{"compound": "4H-SiC", "space_group": "P63mc", "system": "P on C's site next to Sc on Si's site, 4H polytype, charge 0, on the C site with 4 Si at 1.89 Å and the Si site with 4 C at 1.88 to 1.89 Å, atom: P with 3 Si at 2.14 Å and 1 Sc at 2.43 Å, part of the defect", "method": "r2SCAN ΔSCF", "remark": "such values missed their lab check, which had only other elements", "P 2p binding energy minus that of phosphorus substituting for silicon in charge state +1 [eV]": -4.03, "initial-state term of ΔEB(P 2p) (reference: P on the Si site, defect charge +1) [eV]": -3.91, "core-hole screening contribution to the P 2p binding-energy shift with respect to substitutional P_Si with charge +1 [eV]": -0.12}
{"compound": "amorphous InGaZnO_x (In/Ga/Zn molar ratio 1/3/6)", "system": "O atom (of those within 4 Å) whose 1s level changes most at an O vacancy (charge 0)", "method": "r2SCAN with half a core hole", "remark": "such values missed their lab check; a learned potential made the glass; some sites may ionize in a larger cell; some sites include a lasting rearrangement of the glass", "1σ spread of the O K-edge absorption centroid over 33 sites [eV]": 0.28, "O K-edge XAS centroid (528–548 eV, 1 eV broadening, calibrated to the measured ZnO peak), averaged over the 3 sites bonded to 1 Ga and 2 Zn [eV]": 538.92, "O K-edge XAS centroid (528–548 eV, 1 eV broadening, calibrated to the measured ZnO peak), averaged over the 9 sites bonded to 1 Ga and 3 Zn [eV]": 538.99, "centre of gravity of the oxygen K-edge absorption spectrum over 528–548 eV, with 1 eV broadening and calibration to the measured peak of ZnO, averaged across the 5 sites with 1 In, 1 Ga and 2 Zn as bonded neighbours [eV]": 538.78, "O K-edge XAS centroid (528–548 eV, 1 eV broadening, calibrated to the measured ZnO peak), averaged over the 3 sites bonded to 1 In and 3 Zn [eV]": 538.61}
{"compound": "otherwise H-saturated Ge(001)(2×1)", "system": "reaction SiCl3* + H* → SiCl2* + HCl(g) (elimination from an adsorbed fragment; the group's Cl leaves with the other site's H, and its Si atom bonds to that site) at the two atoms of one dimer (Ge-SiCl3 and Ge-H), surface cell area 2.56 nm²", "method": "r2SCAN+rVV10", "remark": "not checked against measurements", "activation barrier [eV]": 2.80, "reverse activation energy from the adsorbed products [eV]": 0.94}
{"compound": "reaction Sc(acac)3* → Sc(CH3C(O)CHC(CH2)O)(acac)2* + H* on Sc/Si-terminated ScSi(010) (axes c < a < b)", "system": "acac: acetylacetonate", "method": "harmonic transition-state theory on rev-vdW-DF2", "remark": "this method missed its lab check on barriers", "base-10 logarithm of the forward reaction rate constant in s⁻¹ at 200 °C": 6.8, "base-10 logarithm of the forward reaction rate constant in s⁻¹ at 300 °C": 7.9, "base-10 logarithm of the forward reaction rate constant in s⁻¹ at 400 °C": 8.8, "300 °C reverse rate constant per site at unit coverages, log10(k/s⁻¹)": 3.8, "common logarithm of the reaction probability per molecule striking the surface from the gas at 300 °C": 0.0}
{"compound": "hydroxylated α-cristobalite SiO2(101) (single silanols, 4.9 OH/nm²)", "system": "band of the O-H stretch of hydrogen-bonded OH2 bonded to La (one mode per cell) at the reacting site after the step La-O-H* + Hf(NMe2)4 → La-O-Hf(NMe2)3* + HNMe2 (earlier: LaCp3 binds at O-H and loses Cp as CpH, then H2O replaces the grafted group's Cp with OH, releasing CpH (twice)), 1.6 nm² supercell", "method": "r2SCAN+rVV10", "remark": "not checked against measurements; other bonds also changed, which the equation doesn't show; the product may have lower forms", "IR intensity per cell with the field normal to the surface [km/mol]": 310}
{"compound": "interfacial B in the Ir(111)/N-TaN(0001) coincidence interface (N-terminated TaN, WC structure type)", "system": "1 solute per 1.02 nm², 16:13 surface unit cell match, twist angle 13.9°, TaN strain 2.7% and 2.7%", "method": "DFT (PBEsol)", "remark": "the same calculation in r2SCAN missed its lab check; an idealized interface, with no sites tried inside the TaN; the fracture surfaces are metastable", "ΔW_sep per solute atom (Rice-Wang), solute on the Ir fracture surface, negative for embrittlement [eV]": -0.21}
{"compound": "stepped Pd(100) surface with a single Cu adatom at a close-packed step", "method": "transition-state theory on PBEsol", "remark": "the same calculation in r2SCAN+rVV10 missed its lab check on barriers; the prefactor is assumed, and may be tenfold off", "exchange rate per path for step descent at 25 °C [s⁻¹]": 0.088, "exchange rate per path for step descent at 100 °C [s⁻¹]": 48, "exchange rate per path for step descent at 250 °C [s⁻¹]": 64000, "exchange rate per path for step descent at 400 °C [s⁻¹]": 3.5e+06}
{"compound": "bixbyite indium oxide", "system": "Ag substituting for In (Ag_In), 6-fold O-coordinated In site, mean distance 2.19 Å, total magnetic moment 1 μB for q = +1 and 0 μB for q = 0, metastable configuration for q = +1", "method": "HISS", "remark": "the host also self-traps holes; such barriers missed their lab check, and real ones can be far lower", "nonradiative hole capture barrier in the Marcus approximation, charge state 0 before capture [eV]": 0.00}